Computed values

Calculations on BeInAlTe4 (I-4) with DFT-r2SCAN yield a modulus of rigidity (G) of 22 GPa and an elastic modulus (E) of 54 GPa.
With phonons alone in r2SCAN, at 300 K, we obtain for CaNd6Se8 (Fm-3m) a r2SCAN electron mean free path at 300 K of 7.4 nm.
With anisotropic Eliashberg theory in r2SCAN, we obtain for ZrMoGe (Pnma) a superconducting transition temperature from anisotropic Eliashberg theory in r2SCAN, including any correction for spin-orbit coupling of 0.0 K.
With DFT-HSE06, we obtain for RbGe3As3 (Pnma) a calculated band-gap energy of 1.5 eV.
With HSEsol, we obtain for Tb2SeS2 (Pnma) (remark: 4f levels left out) a calculated E_g^dir of 1.02 eV.
With DFT-r2SCAN, we obtain for CaGa2Te4 (I422) an optical dielectric constant calculated with r2SCAN of 8.95.
Calculations on TlCu4Se3 (P4/mmm) with phonons alone in r2SCAN, at 300 K yield a r2SCAN electron mean free path at 300 K of 5.1 nm.
With DFT-r2SCAN, we obtain for TiCrAs2 (Pmma) a heat of formation of -0.7 eV per atom.
With r2SCAN+U with the gap of HSE06, with independent particles, we obtain for TaV3O6 (R3) (gap: HSE06, wavelength: 204, period: 106, width: 32, height: 158) a n (film, λ = 204 nm) of 2.55 and an imaginary part of the film's refractive index at 204 nm of 0.57.
With DFT-r2SCAN, we obtain for the (101) surface of Ti4NbGe3 (I4/mcm) a workfunction of 3.8 eV.
With DFT-r2SCAN, we obtain for CuRuO4 (Cmmm) a mass per unit volume of 6.29 g/cm3, an energy above the lowest-energy combination of other phases of 24 meV per atom, an atomisation energy per atom of 4.45 eV per atom and a DOS at the Fermi level of 0.12 per eV per atom.
Calculations on rock-salt indium(III) arsenide with r2SCAN, for the best-conducting or the mean polarisation yield a first plasmon energy E_p (best-conducting or mean polarisation) of 1.43 eV.
Calculations on spinel manganese orthotitanate (Fd-3m) with r2SCAN+U yield a modulus of rigidity (G) of 61 GPa and an elastic modulus (E) of 163 GPa.
Calculations on ScHf2N3 (C2/m) with r2SCAN+rVV10, from the optical spectrum yield a plasma frequency ω_p of the free electrons of 7.01 eV.
Calculations on NaPd3Si2 (Imm2) with DFT-r2SCAN yield a heat of formation of -0.6 eV per atom.
With DFT-r2SCAN, we obtain for a (221)-oriented VCo surface (Pm-3m) a workfunction of 4.0 eV.
With r2SCAN+U, we obtain for InCr(BO3)2 (R-3) (remark: without scattering by spins) an a-axis lattice thermal conductivity κ_lat at 300 K (r2SCAN+U, phonon BTE) of 22.32 W/mK, a κ_lat,b (300 K, BTE, r²SCAN+U) of 22.32 W/mK, a phonon thermal conductivity in the c direction at 300 K from the BTE with r2SCAN+U force constants of 18.60 W/mK, a lattice thermal conductivity along the most conductive direction at 300 K (BTE, r2SCAN+U) of 22.32 W/mK and an average lattice thermal conductivity of the isotopically pure crystal at 300 K (BTE, r2SCAN+U) of 21.27 W/mK.
Calculations on Nb2Pd3Se8 (Pbam) with r2SCAN's bands fitted to HSE06's (with spin-orbit coupling) yield an E_g used (HSE06+SOC) of 1.00 eV.
Calculations on CaAl2Se2S2 (R-3m) with r2SCAN+rVV10 yield a total magnetic moment per atom of 0.0 μ_B/atom.
With r2SCANh, we obtain for LaCrSbO6 (Cc) a total magnetic moment per atom of 0.0 μ_B/atom.
With DFT-r2SCAN, we obtain for scandium oxysulfide (P-3m1) a calculated E_g^dir of 3.30 eV.
With Boltzmann equation in r2SCAN+U, we obtain for GdCuO2 (R-3m) (remark: without scattering by spins) a r2SCAN+U anisotropy ratio (max/min) of the lattice thermal conductivity at 300 K of 1.03, a lattice thermal conductivity along the least conductive direction at 300 K (r2SCAN+U) of 17.85 W/mK and a r2SCAN+U BTE lattice thermal conductivity κ_lat at 300 K, averaged over x, y and z of 18.03 W/mK.
With r2SCAN+U, we obtain for Cu6SnO8 (Fm-3m) a heat of formation of -1.0 eV per atom.
With DFT-r2SCAN, we obtain for a (001)-oriented Ta2GaSb3 surface (P-4m2) a γ_surf of 1.0 J/m2.